First-principles data

SevenNet-0 (machine-learned potential) predicts that Y6Sn3N2 in I4/mmm has a bulk modulus K of 70 GPa.
PET-OMat-S (machine-learned potential) gives orthorhombic NiV5 in Cmmm a bulk modulus K of 180 GPa.
GGA-PBEsol gives orthorhombic MoVSi2Ge2 in Aem2 a bulk modulus K of 182 GPa.
r²SCAN gives trigonal Ba2SH2 in P-3m1 a bulk modulus K of 36 GPa.
GGA-PBEsol gives cubic Cr4WSc in F-43m a bulk modulus K of 231 GPa.
GGA-PBEsol gives orthorhombic CrMg2SrN4 in Pmn21 a bulk modulus K of 108 GPa.
rVV10 gives trigonal GaIn2Hg3Te3I3 in P31m a bulk modulus K of 23 GPa.
GGA-PBEsol predicts that tetragonal Pt4Co5 in I4/mmm has a bulk modulus K of 248 GPa.
PET-OMat-S (machine-learned potential) predicts that orthorhombic NbZrSb in Fmmm has a bulk modulus K of 122 GPa.
MACE-MPA-0 (machine-learned potential) gives trigonal SnFe2Sr2BaO9 in P-3m1 a bulk modulus K of 128 GPa.
GGA-PBEsol predicts that monoclinic ZnHg2Te3 in Cc has a bulk modulus K of 44 GPa.
PET-OMAD-S (machine-learned potential) predicts that Cu2Ta3NbSb6 in Fmm2 has a bulk modulus K of 134 GPa.
PET-OMat-S (machine-learned potential) gives rhombohedral Ti3Hf4C2N5 in R3m a bulk modulus K of 241 GPa.
PET-OMat-S+D3(BJ) (machine-learned potential) predicts that Ag2Al2TeSe3 in Fmm2 has a bulk modulus K of 54 GPa.
MACE-MPA-0 (machine-learned potential) predicts that orthorhombic InPt3Rh in Cmcm has a bulk modulus K of 194 GPa.
GGA-PBEsol predicts that cubic Cu2AuTi in Fm-3m has a bulk modulus K of 172 GPa.
GGA-PBEsol predicts that hexagonal GaIr3Hf3Ge2 in P-62m has a bulk modulus K of 215 GPa.
PET-OMat-S (machine-learned potential) gives cubic Cu4AlTa in F-43m a bulk modulus K of 158 GPa.
PET-OMat-S (machine-learned potential) predicts that cubic GaNiCoHf in F-43m has a bulk modulus K of 159 GPa.
MACE-MPA-0 (machine-learned potential) predicts that tetragonal RhCaSiN in P4/nmm has a bulk modulus K of 109 GPa.
r²SCAN gives Cs4MgAsP in R3m a bulk modulus K of 12 GPa.
GGA-PBEsol gives tetragonal Mo4Ta5Hf in P4/mmm a bulk modulus K of 211 GPa.
GGA-PBEsol gives Mg4IrRhGe2 in P-6m2 a bulk modulus K of 104 GPa.
PET-OMat-S (machine-learned potential) gives trigonal Cu3Ni3Co4 in P3m1 a bulk modulus K of 177 GPa.
MACE-MPA-0 (machine-learned potential) gives K4ZnAsP in R3m a bulk modulus K of 15 GPa.
r²SCAN predicts that orthorhombic Hg2CdSe3 in Cmc21 has a bulk modulus K of 50 GPa.
PET-OMat-S (machine-learned potential) gives orthorhombic CoTa2Si2 in Immm a bulk modulus K of 220 GPa.
GGA-PBEsol predicts that tetragonal BiZrSc in P4/nmm has a bulk modulus K of 84 GPa.
PET-OMAD-S (machine-learned potential) predicts that hexagonal WSi2 in P6222 has a bulk modulus K of 215 GPa. As measured, WSi2 (I4/mmm) has a bulk modulus of 222 GPa.
MACE-MPA-0 (machine-learned potential) gives monoclinic ZnAgAu6Ba2 in C2/m (remark: doubtful) a bulk modulus K of 50 GPa.
PET-MAD-S 1.6 (machine-learned potential) predicts that hexagonal TiZrGe in P-62m has a bulk modulus K of 109 GPa.
PET-OMat-S (machine-learned potential) predicts that ThTlAuS3 in Cmcm has a bulk modulus K of 25 GPa.